Tl2MnSnCl6 (space group R-3), Cr substituting for Mn, 1 in 4 | r²SCAN (remark: not the ground state) | calculated max. energy gap near E$_F$ 0.834 eV | calculated gap between the highest occupied and lowest unoccupied levels 0.000 eV
Ni2 Ru1 Si4 W2 (space group P3m1, trigonal) | GGA-PBEsol | C$_{33}$ 293.8 GPa | C$_{44}$ 74.34 GPa | Hill-averaged Poisson ratio 0.340 | polycrystalline longitudinal sound velocity 5.738 km s⁻¹ | polycrystalline shear wave velocity 2.826 km s⁻¹ | Debye characteristic temperature from elastic data 386.6 K
Al3 Mo1 N6 W2 (space group P3m1, trigonal), neutral point defect V$_\text{N}$ (site 4 of 6), calculated in a cell of 48 atoms | HSE | largest atomic spin magnetic moment 0.918 Bohr magnetons
Al2 La1 Pd2 (space group P4/nmm, tetragonal), point defect Ag$_\text{Pd}$ (4-fold site), substitution level 1/16 | r²SCAN | ΔE$_{sub}$ 1.32 eV
Cl1 Sb1 Se1 (space group P2$_1$/m, monoclinic) | rVV10 | bulk modulus K 24 GPa
Al2 Ba1 Sn6 Sr3 Zn8 (space group Fmm2, orthorhombic) | GGA-PBEsol | calculated bandgap 0.00 eV
Ta4V2C3 (space group P3m1), Hf substituting for Ta (site 3 of 4), 1 in 16 | HSE | average DOS within approximately ±0.4 eV of the Fermi level 0.258 states/eV per atom
As1 Cl1 Te1 (space group P3m1, trigonal), 2D form, layer count 2 | LDA+SOC (remark: doubtful) | conduction band minimum below the vacuum level 3.97 eV
Ag1 Au1 In4 (space group P4/mmm, tetragonal) | DFT-LDA | average DOS within approximately ±0.2 eV of the Fermi level 0.351 states/eV per atom
Ag2V3S6Se (space group P31m), neutral Se-on-Ag antisite, 36-atom cell | GGA-PBEsol (remark: doubtful: the cells may differ in a second way, such as a distortion that only some of them made, so their differences needn't come from the stated change) | average DOS within approximately ±0.4 eV of the Fermi level 0.437 states/eV per atom
LaBiO2Te (space group I4mm), neutral Bi-on-La antisite, 25-atom cell, from the pure elements | GGA-PBEsol | formation energy E$_f$ 5.16 eV
Co4 Fe1 (0001) surface (space group R-3m, rhombohedral), 12.0-Å-thick slab | MEAM (force field) | E$_{surf}$ 2.06 J/m^2
Ti5 V7 (space group P-3m1, trigonal), point defect Zr$_\text{Ti}$ (next to 6 V), substitution level 1/15 | SG4 | average DOS within approximately ±0.4 eV of the Fermi level 1.857 states/eV per atom
In2 Te3 (space group P1, triclinic), 2D form, layer count 2 | HSE06+D3(BJ) | calculated bandgap 0.72 eV [measured: bulk In2 Te3 (F-43m): band gap 1.0 eV (298 K)]
Ag1 La1 Mg1 Pd1 (space group R3m, rhombohedral) | PET-OMAD-S (machine-learned potential) | formation energy -0.47 eV/atom
Ba2 Pt1 Si1 (11-20) surface (space group R3m, rhombohedral), 4.3-Å-thick slab | HSE | work function 2.49 eV
Al5 Ga1 Mn2 (space group Pnnm, orthorhombic) | r²SCAN (remark: doubtful: it includes the strain energy of another functional's geometry) | formation energy -0.15 eV/atom
S4 Sn3 Te2, 2D form | GGA-PBEsol | conduction band minimum below the vacuum level 5.17 eV
V8AlGe2 (space group C2/m), (100) surface, 10.8 Å film | HISS (remark: doubtful: it includes the strain energy of another functional's geometry) | E$_{surf}$ 2.39 J/m^2
Hf1 Se6 Ta1 Zr1, neutral point defect Ta$_\text{Hf}$ in a sheet, calculated in a cell of 36 atoms | r2SCAN-L | work function 5.03 eV
Co2 Ni1 Pd3 Ti6 (space group Cmmm, orthorhombic) | GGA-PBEsol | formation energy -0.47 eV/atom
TlSbO3 (space group R-3), F substituting for O, 1 in 18 | r²SCAN | calculated max. energy gap near E$_F$ 1.270 eV | calculated gap between the highest occupied and lowest unoccupied levels 0.858 eV
ScRu2Ga2 (space group P4/mbm), (100) surface, 7.0 Å film | r²SCAN | average DOS within approximately ±0.2 eV of the Fermi level 0.576 states/eV per atom
MgSb2 (space group Cmce) | r²SCAN | cell parameter a 8.824 Å | lattice parameter b 9.258 Å | c 12.63 Å | mass per unit volume 5.171 g/cm3 | mean nearest-neighbour (NN) spacing 2.876 Å | mean interatomic distance between antimony and its 7 nearest neighbouring atoms 3.159 Å
Bi2 O6 Sr1 Ti1 (space group R3, rhombohedral) | HSE | cell parameter a 5.892 Å | c 15.04 Å
Ti5Si (space group Cmmm) | AM05 | average DOS within approximately ±0.4 eV of the Fermi level 1.317 states/eV per atom
Sr2SnO4 (space group P42/ncm), Na substituting for Sn, 1 in 4 | MS0 | total spin moment m$_s$ of the cell 3 Bohr magnetons | largest atomic spin magnetic moment 0.651 Bohr magnetons
Mn2TiS4 (space group C2/m), (010) surface, 6.6 Å film | GGA-PBEsol | average DOS within approximately ±0.2 eV of the Fermi level 0.606 states/eV per atom | spin polarization around the Fermi energy -26.03 % | largest atomic spin magnetic moment 3.154 Bohr magnetons
Ti2Pt9Ge (space group P4/mmm), neutral O interstitial, 24-atom cell | GGA-PBEsol | average DOS within approximately ±0.4 eV of the Fermi level 0.596 states/eV per atom
Ba1 Cs2 S4 Th1 (space group P2/m, monoclinic) | MACE-MPA-0 (machine-learned potential) | formation energy -1.77 eV/atom
Ca2NbNi3As4 (space group C222), La substituting for Ca, 1 in 6 | WC | average DOS within approximately ±0.4 eV of the Fermi level 0.514 states/eV per atom
In2 Sn1 Ti5 (space group I4/mmm, tetragonal) | HISS | average DOS within approximately ±0.2 eV of the Fermi level 0.543 states/eV per atom